Calculated properties

LaSnYb in #139 by r2SCAN → electrons per atom (filled shells, Yb 4f) 13.8, band centre from the Fermi level (filled shells, Yb 4f) -0.34 eV, electrons per atom (filled shells, Sn 5s) 1.3, band centre from the Fermi level (filled shells, Sn 5s) -7.09 eV, electrons per atom (filled shells, Sn 5p) 3.0, band centre from the Fermi level (filled shells, Sn 5p) -1.67 eV